| Compound | Space group | Case | Method | Remark | Result |
|---|---|---|---|---|---|
| W-site-doped 2H-WSe$_{2}$ (P63/mmc) with an atomic ratio Ti/(W + Ti) of 4.17% (6.7×10²⁰ cm⁻³) | - | layered bulk crystal, periodic neutral dopants, pristine r2SCAN+rVV10 cell, no SOC | r2SCAN on r2SCAN+rVV10 geometries | the same calculation in HSE06 missed its lab check | optical effective mass of the undoped host at the same hole concentration in the rigid-band approximation 0.869 mₑ; unscreened ħω_p (undoped host, rigid bands, same hole concentration) 1.46 eV |
| amorphous In-Ga-Zn-O (In:Ga:Zn = 3:1:1) | - | In atom (bonded to 4 O; to 5 O without the defect; 2.58 Å from the defect) at an O vacancy (charge +2; the missing O was bonded to 4 In; nearest metals In at 2.2 Å, In at 2.6 Å, In at 2.7 Å, In at 3.1 Å and In at 3.6 Å) | DFT-r2SCAN | not checked against measurements; a learned potential made the glass; without the cell's charged background, about 0.2 eV higher per unit of positive charge; with the core hole its sign may differ | initial-state In 1s core-level binding energy shift relative to the In average in the defect-free film 0.53 eV; In 1s binding energy shift in the initial-state approximation, relative to the same atom without the defect 0.20 eV |
| beta-Ga$_{2}$O$_{3}$ | C2/m | Cd$_{\mathrm{Ga}}$ defect, charge +1, spin 1, on the Ga site with 6 O at a mean 2.00 Å, about Cs symmetry, nucleus: O with 2 Ga at 1.83 Å and 1 Cd at 2.06 Å, 3.14 Å from the atom with the most spin | DFT-HSE06 | - | smallest-magnitude principal value of the ¹⁷O hyperfine tensor -9.14 MHz; intermediate-magnitude principal value of the ¹⁷O hyperfine tensor -9.83 MHz; oxygen-17 hyperfine interaction tensor eigenvalue farthest from zero -48.9 MHz; core contribution to the ¹⁷O Fermi contact term 10.9 MHz |
| a-InGaO (In:Ga = 2:1) | - | O atom (of a hydroxyl; neighbours Ga at 1.94 Å (which has 5 O), In at 2.26 Å (4 O), In at 2.50 Å (6 O); H at 0.983 Å; 0.98 Å from the defect) at interstitial H (charge -1; as a hydroxyl; nearest metals Ga at 2.5 Å, In at 2.7 Å, In at 2.8 Å, In at 3.0 Å and In at 3.1 Å) | HSE06 ΔSCF on r2SCAN geometries | a learned potential made the glass; it may ionize in a larger cell; metals trap two of the electrons, and in HSE06 such forms are almost never as stable as charge +1; includes a lasting rearrangement of the glass; without the cell's charged background, about 0.2 eV higher per unit of positive charge | ΔE$_{B}$(O 1s) with respect to the pristine-film O average 0.76 eV |
| Al$_{7}$BN$_{8}$ | Cm | Ru$_{\mathrm{Al}}$ defect, atomically ordered alloy, substitution at the 4b Wyckoff site, 4 neighbouring N atoms, average site–N distance 1.90 Å | DD-RSH-CAM | - | nearest-neighbour Ru–N distance, charge state +3 1.76 Å; Ru displacement from the ideal lattice site, charge state +3 0.19 Å; nearest-neighbour Ru–N distance, charge state +2 1.76 Å; Ru displacement from the ideal lattice site, charge state +2 0.21 Å; nearest-neighbour Ru–N distance, charge state +1 1.89 Å; Ru displacement from the ideal lattice site, charge state +1 0.15 Å |
| CH$_{3}$CH$_{2}$OH(a) → CH$_{2}$CH$_{2}$OH(a) + H(a) on the Ru(0001) surface with a preadsorbed fluorine density of 11.8 atoms/nm² | - | simulation cell of 1.02 nm² in the surface plane | rev-vdW-DF2 | not checked against measurements | reaction energy for separately adsorbed reactants and products 1.45 eV |
| O_i near the a-HfO$_{2}$/a-InGaZn$_{4}$O$_{7}$ interface | - | within amorphous InGaZn$_{4}$O$_{7}$, 4.0 Å off interface 2, attached to 1 O in charge state q = +2, to 4 Zn in charge state q = -2 | DFT-HSE06 | one site in one model; not converged with the cell's size; this method missed its lab check; includes rebonding | total mass-weighted displacement, +1/0 19.2 amu^½ Å |
| uncovered Mo(110) substrate | - | one impact of a neutral 35 eV Ar atom, normal incidence, aimed 0.1 Å from the topmost Mo atom, impact parameters 0.10 Å to top-layer Mo and 1.47 Å to Mo lying 2.1 Å below the top, slab temperature 0 K | r2SCAN molecular dynamics | not checked against measurements; a longer run might end differently; one trajectory, not a mean | final count N$_{broken}$ of broken slab bonds 0.00 |
| Mo-site-doped 2H-MoS$_{2}$ (P63/mmc) with an atomic ratio Tc/(Mo + Tc) of 4.17% (7.7×10²⁰ cm⁻³) | - | bulk vdW solid, neutral dopant array, undoped-host lattice parameters from r2SCAN+rVV10, site point group mm2, SOC off | LAK on r2SCAN+rVV10 geometries | not checked against measurements; another form is close in energy, and other methods may prefer it | VBM shift upon doping, with host-core alignment -0.032 eV; remaining spectral weight at the top of the valence band 95 %; atom-projected weight of Tc at the valence band edge E$_{V}$ 4.1 %; VB edge exchange splitting (minority spin minus majority spin) 0.055 eV |
| IrSi | Pnma | Ge$_{\mathrm{Si}}$ defect, element-rich limits at μ$_{i}$ = μ$_{i}$(pure element) or where a vacancy formation energy reaches zero, other compounds neglected | optB86b-vdW on r2SCAN geometries | not checked against measurements | solution energy of Ge under Ir-rich conditions, relative to bulk Ge -0.58 eV; solution energy of Ge under Si-rich conditions, relative to bulk Ge 0.72 eV |
| the gas-phase dissociation Cr(CO)5(PF3)⁺ → Cr(CO)4(PF3) + CO⁺ | - | - | ωB97M-V//ωB97X-D3(BJ) | not checked against measurements; far from the other functionals; the double hybrid and the other functionals disagree | dissociation energy at 0 K 8.06 eV |
| the gas-phase silylation Ti(CH3)Cl3 + SiH2Cl2 → Ti(SiHCl2)(CH3)Cl2 + HCl | - | - | ωB97M-V//ωB97X-D3(BJ) | - | Eckart κ(T) for the highest transition state at T = 100 °C 1.1; Eckart κ(T) for the highest transition state at T = 200 °C 1.1; Eckart κ(T) for the highest transition state at T = 300 °C 1; Eckart κ(T) for the highest transition state at T = 400 °C 1 |